First-principles data

Crystal; Space group; Case; Functional; Remark; Result
hexagonal Ti; P6_3/mmc; S interstitial migration, top of the in-plane migration barrier, (001) plane, 6-fold Ti-coordinated S, host Ti off-lattice; DFT (r2SCAN); -; "shortest S-Ti distance 2.24 Å; distance of S from the nearest ideal Ti site (a vacated one) 1.44 Å; length of S's hop 1.68 Å"
Sn_Ga near the a-HfO2/a-InGa3Zn2O8 interface; -; a-InGa3Zn2O8 side, 0.4 Å from interface 2, site with 4 O nearest neighbors; hybrid DFT (HSE06); "one site in one model; one charge is only metastable; the glass itself may hold the carrier; not converged with the cell's size; this method missed its lab check"; "transition level above valence band of amorphous InGa3Zn2O8 (+1/-1) 3.14 eV; transition level below conduction band of amorphous InGa3Zn2O8 (+1/-1) -0.28 eV; transition level above valence band of amorphous HfO2 (+1/-1) 3.06 eV; transition level below conduction band of amorphous HfO2 (+1/-1) 2.49 eV; transition level above valence band of amorphous InGa3Zn2O8 (0/-1) 2.90 eV; transition level below conduction band of amorphous InGa3Zn2O8 (0/-1) -0.04 eV"
bare Si(001)-(2×1) surface, biaxial strain +1.5%; -; "reaction Bi (second layer) + Si (top layer) → Bi (top layer) + Si (second layer) (direct exchange between the top two layers; the two bonded atoms swap places directly, with no adatom or vacancy to help), in-plane supercell area 2.44 nm²"; transition-state theory on rev-vdW-DF2//r²SCAN+rVV10; "not checked against measurements; a bare dimer is flat rather than buckled in some state; on this stretched face a flat dimer may be lower"; "log10 of the rate constant of crossing the barrier in s⁻¹ (from an intermediate, 400 °C) 6.9; log10 of the rate constant of crossing the barrier in s⁻¹ (from an intermediate, 600 °C) 8.3; log10 of the rate constant of crossing the barrier in s⁻¹ (from an intermediate, 800 °C) 9.2; log10 of the rate constant of crossing the barrier in s⁻¹ (from an intermediate, 1000 °C) 9.8"
polar orthorhombic (Pca21) ZrO2; -; (101) film at -1% biaxial strain, uniform polarization reversal with the polar and spacer layers swapping roles; r²SCAN+rVV10; -; "mean travel of the anions relative to the cations 0.594 Å; effective charge of an anion over its travel -1.98 e"
zincblende ZnS; F-43m; Ru replacing Zn (RuZn); DD-RSH-CAM; less sure for a partly filled d or f shell; "transition level above valence band (+2/+1) 0.75 eV; transition level below conduction band (+2/+1) 3.34 eV; transition level above valence band (+1/0) 1.33 eV; transition level below conduction band (+1/0) 2.77 eV; transition level above valence band (0/-1) 2.73 eV; transition level below conduction band (0/-1) 1.37 eV"
hydroxyl-terminated monoclinic HfO2 (-111) (terminal OH: 2.3 nm⁻², bridging OH: 2.3 nm⁻², H2O: 2.3 nm⁻²); -; "surface O atom (bonded to H and Hf, and to In of the adsorbate; level with the adsorbate-free surface's top heavy atom) beside the adsorbed product of the step O-H* + InMe3 → O-InMe2* + CH4, coverage = 0.76/nm2"; PBEsol ΔSCF on r²SCAN+rVV10 geometries; "its lab check passed, but had no case like this; the product may have lower forms"; "core-level O 1s binding energy (from the vacuum level of the adsorbate-free surface, calibrated to one measured line) 536.15 eV; core-level O 1s binding-energy shift (relative to the substrate's own line) 1.27 eV"
amorphous In2O3; -; "In atom (bonded to 6 O; 2.65 Å from the defect) at interstitial H (charge +1; as a hydroxyl; nearest metals In at 2.5 Å, In at 2.6 Å, In at 2.6 Å, In at 3.0 Å and In at 3.4 Å)"; DFT (r2SCAN); "such values missed their lab check, which had only other elements; a learned potential made the glass"; "quadrupole coupling C_Q of ¹¹⁵In -119 MHz; field-gradient asymmetry η 0.78"
Mg on Ga's site with added H near the interface of Si3N4 on the polar faces of Al0.25Ga0.75N; -; interface 1: metal-face Al0.25Ga0.75N(0001)/Si3N4, 3.1 Å into Al0.25Ga0.75N; DFT (r2SCAN); "one site in one model; its depth differs with its charge; not checked against measurements"; passivation reaction energy (negative if exothermic) exchanging atoms with H2 molecules (Fermi level at mid-gap of Al0.25Ga0.75N) -1.17 eV